First-principles data

We ran harmonic transition-state theory on r2SCAN+rVV10//rev-vdW-DF2 on the elementary step CH3O* + * → CH3* + O* on NiSi2(111) with Si termination (remark: the same calculation in rev-vdW-DF2 missed its lab check on barriers) and found that its log10 of the forward rate coefficient in s⁻¹ at 200 °C is -12.3, its log10 of the forward rate coefficient in s⁻¹ at 300 °C is -7.8, its log10 of the forward rate coefficient in s⁻¹ at 400 °C is -4.6 and its log10 kb (s⁻¹ per site, unit coverages) at 300 °C is -10.3. When the reaction Rh(EtCp)(cod)* + O* → Rh(cyclo[CH2CH2CHCHCH2CHCHCH])(EtCp)* + OH* on Rh(211) (cod: 1,5-cyclooctadiene) is calculated with harmonic transition-state theory on RPBE//rev-vdW-DF2, the log10 of the forward reaction rate per site in s⁻¹ at unit coverages and 200 °C is 5.0, the log10 of the forward reaction rate per site in s⁻¹ at unit coverages and 300 °C is 6.5, the log10 of the forward reaction rate per site in s⁻¹ at unit coverages and 400 °C is 7.6 and the log10 kb (s⁻¹ per site, unit coverages) at 300 °C is -2.5. When the reaction TiCpCl* → Ti(Cp)* + Cl* on Si-terminated C54-TiSi2(111) is calculated with harmonic transition-state theory on optB88-vdW//rev-vdW-DF2 (remark: the same calculation in rev-vdW-DF2 missed its lab check on barriers), the log10 of the forward rate coefficient in s⁻¹ at 200 °C is 10.1, the log10 of the forward rate coefficient in s⁻¹ at 300 °C is 10.6, the log10 of the forward rate coefficient in s⁻¹ at 400 °C is 10.9 and the log10 kb (s⁻¹ per site, unit coverages) at 300 °C is 9.2. When the reaction Ir(acac)3* → Ir(acac)2* + acac* on Si-terminated IrSi(011) (axes b < a < c) (acac: acetylacetonate) is calculated with harmonic transition-state theory on r2SCAN+rVV10//rev-vdW-DF2 (remark: the same calculation in rev-vdW-DF2 missed its lab check on barriers; DFT didn't follow the whole path), the log10 of the forward rate coefficient in s⁻¹ at 200 °C is 1.6, the log10 of the forward rate coefficient in s⁻¹ at 300 °C is 3.6, the log10 of the forward rate coefficient in s⁻¹ at 400 °C is 5.0, the log10 kb (s⁻¹ per site, unit coverages) at 300 °C is -29.6 and the log10 of the reaction probability per incident gas molecule at 300 °C is 0.0. When the reaction MoF2* → MoF* + F* on Mo(110) precovered with 6.2 I per nm² (1.12 nm² cell) is calculated with harmonic transition-state theory on rev-vdW-DF2 (remark: this method missed its lab check on clean surfaces' barriers; the saddle has no imaginary mode on a rigid slab), the log10 of the forward rate coefficient in s⁻¹ at 200 °C is 7.7, the log10 of the forward rate coefficient in s⁻¹ at 300 °C is 8.6, the log10 of the forward rate coefficient in s⁻¹ at 400 °C is 9.3 and the log10 kb (s⁻¹ per site, unit coverages) at 300 °C is 7.1. When the reaction RhCl(PF3)2* → Rh(PF3)2* + Cl* on Si-terminated MnP-type RhSi(011) (axes b < a < c) is calculated with harmonic transition-state theory on rev-vdW-DF2 (remark: this method missed its lab check on barriers; the barrier may be too low, as DFT didn't follow the whole path; it probably has a faster way to split), the log10 of the forward rate coefficient in s⁻¹ at 200 °C is 7.0, the log10 of the forward rate coefficient in s⁻¹ at 300 °C is 8.0, the log10 of the forward rate coefficient in s⁻¹ at 400 °C is 8.7, the log10 kb (s⁻¹ per site, unit coverages) at 300 °C is 3.1 and the log10 of the reaction probability per incident gas molecule at 300 °C is 0.0. When the bond-breaking step that turns adsorbed CH2CC into adsorbed CHCC plus hydrogen adatom on Ni/Si-terminated NiSi(111) is calculated with harmonic transition-state theory on optB88-vdW//rev-vdW-DF2 (remark: the same calculation in rev-vdW-DF2 missed its lab check on barriers), the log10 of the forward rate coefficient in s⁻¹ at 200 °C is 5.0, the log10 of the forward rate coefficient in s⁻¹ at 300 °C is 6.4, the log10 of the forward rate coefficient in s⁻¹ at 400 °C is 7.4 and the log10 kb (s⁻¹ per site, unit coverages) at 300 °C is 3.1. We ran harmonic transition-state theory on optB88-vdW//rev-vdW-DF2 on the reaction Ir(MeCp)(chd)* → Ir(cyclo[C(CH2)CHCHCHCH])(chd)* + H* on Ir(111) precovered with 1.2 (MeCp) per nm² (1.61 nm² cell, chd: 1,3-cyclohexadiene) (remark: the same calculation in rev-vdW-DF2 missed its lab check on clean surfaces' barriers; may be too fast, as any rise to the separated fragments isn't counted) and found that its log10 of the forward rate coefficient in s⁻¹ at 200 °C is 3.9, its log10 of the forward rate coefficient in s⁻¹ at 300 °C is 5.4 and its log10 of the forward rate coefficient in s⁻¹ at 400 °C is 6.5. When the reaction Al(CH3)2* + TaCl5* → Al(CH3)2Cl* + TaCl4* on Al-terminated Al3Ta(110) is calculated with harmonic transition-state theory on r2SCAN+rVV10//rev-vdW-DF2 (remark: the same calculation in rev-vdW-DF2 missed its lab check on barriers), the log10 of the forward reaction rate per site in s⁻¹ at unit coverages and 200 °C is 10.2, the log10 of the forward reaction rate per site in s⁻¹ at unit coverages and 300 °C is 10.6 and the log10 of the forward reaction rate per site in s⁻¹ at unit coverages and 400 °C is 10.8. We ran harmonic transition-state theory on rev-vdW-DF2 on the dissociation step *CHNH → *CH + *NH on the (10-11) facet of Ru (remark: this method missed its lab check on barriers) and found that its log10 of the forward rate coefficient in s⁻¹ at 200 °C is 2.9, its log10 of the forward rate coefficient in s⁻¹ at 300 °C is 4.7, its log10 of the forward rate coefficient in s⁻¹ at 400 °C is 6.0 and its log10 kb (s⁻¹ per site, unit coverages) at 300 °C is -6.1. We ran harmonic transition-state theory on RPBE//rev-vdW-DF2 on SiBrCl2* → SiCl2* + Br* on Si-terminated TiSi(210) (b < c < a) and found that its log10 of the forward rate coefficient in s⁻¹ at 200 °C is 11.9, its log10 of the forward rate coefficient in s⁻¹ at 300 °C is 12.0, its log10 of the forward rate coefficient in s⁻¹ at 400 °C is 12.1 and its log10 kb (s⁻¹ per site, unit coverages) at 300 °C is 11.6. We ran harmonic transition-state theory on rev-vdW-DF2 on the step in which adsorbed ScI2 and adsorbed H react to give adsorbed ScI and adsorbed HI on Al/Sc-terminated Al3Sc(111) (remark: this method missed its lab check on barriers; no saddle, and the path may rise further) and found that its log10 of the forward reaction rate per site in s⁻¹ at unit coverages and 200 °C is -13.8, its log10 of the forward reaction rate per site in s⁻¹ at unit coverages and 300 °C is -8.8 and its log10 of the forward reaction rate per site in s⁻¹ at unit coverages and 400 °C is -5.3. When the dissociation of Al(iPr-AMD)(CH3)* into Al(CH3)* and iPr-AMD* on the Al/Ni-terminated NiAl(110) surface (iPr-amd: N,N'-diisopropylacetamidinate) is calculated with harmonic transition-state theory on RPBE//rev-vdW-DF2 (remark: DFT didn't follow the whole path), the log10 of the forward rate coefficient in s⁻¹ at 200 °C is 2.0, the log10 of the forward rate coefficient in s⁻¹ at 300 °C is 3.9, the log10 of the forward rate coefficient in s⁻¹ at 400 °C is 5.3 and the log10 kb (s⁻¹ per site, unit coverages) at 300 °C is 6.9. We ran harmonic transition-state theory on rev-vdW-DF2 on the bond scission of adsorbed CH2CH that gives C2H2* and H* on copper (111) (remark: this method missed its lab check on barriers) and found that its log10 of the forward rate coefficient in s⁻¹ at 200 °C is 5.2, its log10 of the forward rate coefficient in s⁻¹ at 300 °C is 6.4, its log10 of the forward rate coefficient in s⁻¹ at 400 °C is 7.4 and its log10 kb (s⁻¹ per site, unit coverages) at 300 °C is 6.3. We ran harmonic transition-state theory on r2SCAN+rVV10//rev-vdW-DF2 on Rh(CH3NC(CH3)NCH2)(CO)2* → Rh(CO)2* + CH3NC(CH3)NCH2* on the Al/Rh-terminated RhAl(110) surface (remark: the same calculation in rev-vdW-DF2 missed its lab check on barriers) and found that its log10 of the forward rate coefficient in s⁻¹ at 200 °C is 10.3, its log10 of the forward rate coefficient in s⁻¹ at 300 °C is 10.7, its log10 of the forward rate coefficient in s⁻¹ at 400 °C is 11.0 and its log10 kb (s⁻¹ per site, unit coverages) at 300 °C is 4.4. When the conversion of adsorbed Ti(NH)Br3 to adsorbed Ti(HBr)NBr2 on the N/Ti-terminated TiN(100) surface is calculated with harmonic transition-state theory on r2SCAN+rVV10//rev-vdW-DF2 (remark: the same calculation in rev-vdW-DF2 missed its lab check on barriers), the log10 of the forward rate coefficient in s⁻¹ at 200 °C is -14.6, the log10 of the forward rate coefficient in s⁻¹ at 300 °C is -9.5 and the log10 of the forward rate coefficient in s⁻¹ at 400 °C is -6.0. We ran harmonic transition-state theory on r2SCAN+rVV10//rev-vdW-DF2 on the bond scission of adsorbed BH3 that gives BH2* and H* on cobalt (0001) (remark: the same calculation in rev-vdW-DF2 missed its lab check on barriers) and found that its log10 of the forward rate coefficient in s⁻¹ at 200 °C is 10.7, its log10 of the forward rate coefficient in s⁻¹ at 300 °C is 11.3, its log10 of the forward rate coefficient in s⁻¹ at 400 °C is 11.7, its log10 kb (s⁻¹ per site, unit coverages) at 300 °C is 11.6 and its log10 of the reaction probability per incident gas molecule at 300 °C is 0.0. When the NH3(a) + Cl(a) → NH2(a) + HCl(a) step on the Si termination of HfSi(210) (axis lengths b < c < a) is calculated with harmonic transition-state theory on optB88-vdW//rev-vdW-DF2 (remark: the same calculation in rev-vdW-DF2 missed its lab check on barriers; freeing the products takes more than this barrier; a reactant or product has no intact minimum), the log10 of the forward reaction rate per site in s⁻¹ at unit coverages and 200 °C is -6.7, the log10 of the forward reaction rate per site in s⁻¹ at unit coverages and 300 °C is -3.1 and the log10 of the forward reaction rate per site in s⁻¹ at unit coverages and 400 °C is -0.6. We ran harmonic transition-state theory on RPBE//rev-vdW-DF2 on the splitting of RuCl(CO)3* into RuCl(CO)2* and CO* on the RuAl(100) surface with aluminum as the outermost layer (remark: the saddle has no imaginary mode on a rigid slab) and found that its log10 of the forward rate coefficient in s⁻¹ at 200 °C is 8.4, its log10 of the forward rate coefficient in s⁻¹ at 300 °C is 9.2, its log10 of the forward rate coefficient in s⁻¹ at 400 °C is 9.8 and its log10 kb (s⁻¹ per site, unit coverages) at 300 °C is 3.3. We ran harmonic transition-state theory on optB88-vdW//rev-vdW-DF2 on the bond scission of adsorbed AlHCl2 that gives AlCl2* and H* on nickel (111) (remark: the same calculation in rev-vdW-DF2 missed its lab check on barriers; the saddle is mainly another motion than the bond's breaking) and found that its log10 of the forward rate coefficient in s⁻¹ at 200 °C is 11.3, its log10 of the forward rate coefficient in s⁻¹ at 300 °C is 11.6, its log10 of the forward rate coefficient in s⁻¹ at 400 °C is 11.8, its log10 kb (s⁻¹ per site, unit coverages) at 300 °C is 4.8 and its log10 of the reaction probability per incident gas molecule at 300 °C is 0.0. We ran harmonic transition-state theory on RPBE//rev-vdW-DF2 on SiIOC(CH3)(CHC(CH3)(O))* → acac* + SiI* on the Si-terminated CoSi2(111) surface (acac: acetylacetonate) and found that its log10 of the forward rate coefficient in s⁻¹ at 200 °C is 1.7, its log10 of the forward rate coefficient in s⁻¹ at 300 °C is 3.8, its log10 of the forward rate coefficient in s⁻¹ at 400 °C is 5.2 and its log10 kb (s⁻¹ per site, unit coverages) at 300 °C is -1.1. We ran harmonic transition-state theory on RPBE//rev-vdW-DF2 on the surface reaction Ta(NH)F2(a) → TaNF2(a) + H(a) on the N termination of ε-TaN(10-11) and found that its log10 of the forward rate coefficient in s⁻¹ at 200 °C is 3.8, its log10 of the forward rate coefficient in s⁻¹ at 300 °C is 5.5, its log10 of the forward rate coefficient in s⁻¹ at 400 °C is 6.6 and its log10 kb (s⁻¹ per site, unit coverages) at 300 °C is -0.9. We ran harmonic transition-state theory on RPBE//rev-vdW-DF2 on the decomposition of surface-bound Mo(CO)4 to surface-bound Mo(CO)3 and CO on silicon-terminated tetragonal MoSi2(112) and found that its log10 of the forward rate coefficient in s⁻¹ at 200 °C is 5.5, its log10 of the forward rate coefficient in s⁻¹ at 300 °C is 7.0, its log10 of the forward rate coefficient in s⁻¹ at 400 °C is 8.0 and its log10 kb (s⁻¹ per site, unit coverages) at 300 °C is 1.6. We ran harmonic transition-state theory on RPBE//rev-vdW-DF2 on the elementary step AlClI* + * → AlCl* + I* on Al3Ti(110) with Al termination and found that its log10 of the forward rate coefficient in s⁻¹ at 200 °C is 10.7, its log10 of the forward rate coefficient in s⁻¹ at 300 °C is 11.0, its log10 of the forward rate coefficient in s⁻¹ at 400 °C is 11.3 and its log10 kb (s⁻¹ per site, unit coverages) at 300 °C is 12.0. We ran harmonic transition-state theory on RPBE//rev-vdW-DF2 on CCCC(C)O(ads) → CCCCC(ads) + O(ads) on Al-terminated θ-phase CuAl2(001) (remark: the surface itself rearranges) and found that its log10 of the forward rate coefficient in s⁻¹ at 200 °C is 5.5, its log10 of the forward rate coefficient in s⁻¹ at 300 °C is 6.9, its log10 of the forward rate coefficient in s⁻¹ at 400 °C is 7.8 and its log10 kb (s⁻¹ per site, unit coverages) at 300 °C is -6.5. We ran harmonic transition-state theory on rev-vdW-DF2 on the elementary step TaI5* + * → TaI4* + I* on TaSi2(10-12) with Si termination (remark: this method missed its lab check on barriers; the saddle has no imaginary mode on a rigid slab; the saddle is mainly another motion than the bond's breaking; further bonds break past the saddle) and found that its log10 of the forward rate coefficient in s⁻¹ at 200 °C is 11.0, its log10 of the forward rate coefficient in s⁻¹ at 300 °C is 11.3, its log10 of the forward rate coefficient in s⁻¹ at 400 °C is 11.5 and its log10 of the reaction probability per incident gas molecule at 300 °C is 0.0. When Mo(NH2)Cl* dissociation to Mo(NH)Cl* and H* on the Mo/N termination of β-Mo2N(001) is calculated with harmonic transition-state theory on RPBE//rev-vdW-DF2 (remark: the program warned about an electronic state), the log10 of the forward rate coefficient in s⁻¹ at 200 °C is 1.8, the log10 of the forward rate coefficient in s⁻¹ at 300 °C is 3.8 and the log10 of the forward rate coefficient in s⁻¹ at 400 °C is 5.3. We ran harmonic transition-state theory on RPBE//rev-vdW-DF2 on the reaction CH2NH* → CHNH* + H* on Si-terminated NbSi2(10-12) and found that its log10 of the forward rate coefficient in s⁻¹ at 200 °C is 6.0, its log10 of the forward rate coefficient in s⁻¹ at 300 °C is 7.2, its log10 of the forward rate coefficient in s⁻¹ at 400 °C is 8.1, its log10 kb (s⁻¹ per site, unit coverages) at 300 °C is 6.7 and its log10 of the reaction probability per incident gas molecule at 300 °C is -1.4. When the Pt(CH3) + O → Pt(CH2) + OH reaction with all species adsorbed on Pt(111) is calculated with harmonic transition-state theory on rev-vdW-DF2 (remark: this method missed its lab check on barriers), the log10 of the forward reaction rate per site in s⁻¹ at unit coverages and 200 °C is -2.5, the log10 of the forward reaction rate per site in s⁻¹ at unit coverages and 300 °C is 0.0, the log10 of the forward reaction rate per site in s⁻¹ at unit coverages and 400 °C is 1.8 and the log10 kb (s⁻¹ per site, unit coverages) at 300 °C is 1.6. We ran harmonic transition-state theory on optB88-vdW//rev-vdW-DF2 on the bond-breaking step that turns adsorbed CoI2 into adsorbed CoI plus iodine adatom on Co/Si-terminated CoSi(100) (remark: the same calculation in rev-vdW-DF2 missed its lab check on barriers) and found that its log10 of the forward rate coefficient in s⁻¹ at 200 °C is 5.5, its log10 of the forward rate coefficient in s⁻¹ at 300 °C is 6.7, its log10 of the forward rate coefficient in s⁻¹ at 400 °C is 7.6 and its log10 kb (s⁻¹ per site, unit coverages) at 300 °C is 11.2. When the bond-breaking step that turns adsorbed AlClI into adsorbed AlCl plus iodine adatom on Al/Ir-terminated IrAl(110) is calculated with harmonic transition-state theory on RPBE//rev-vdW-DF2 (remark: DFT didn't follow the whole path), the log10 of the forward rate coefficient in s⁻¹ at 200 °C is 10.3, the log10 of the forward rate coefficient in s⁻¹ at 300 °C is 10.6, the log10 of the forward rate coefficient in s⁻¹ at 400 °C is 10.8 and the log10 kb (s⁻¹ per site, unit coverages) at 300 °C is 6.5.